Simulation summary

With PBEsol on HSE06 geometries, we obtain for a boron–nitrogen divacancy (V_B–V_N) in h-boron nitride in P6_3/mmc, no. 194 (at the measured lattice, charge -1, spin 1/2, about C2v symmetry, nucleus: B with 3 N at 1.44 to 1.47 Å, 3.81 Å from the atom with the most spin, mean of 2 alike) an isotropic ¹¹B hyperfine coupling constant of 6.60 MHz, a ¹¹B anisotropic hyperfine constant b (A∥ = a + 2b) of 0.77 MHz, a ¹¹B quadrupolar coupling constant CQ of 3.39 MHz and a ∫(ρ↑ − ρ↓) dV over the atom's Voronoi cell of 0.004 electrons.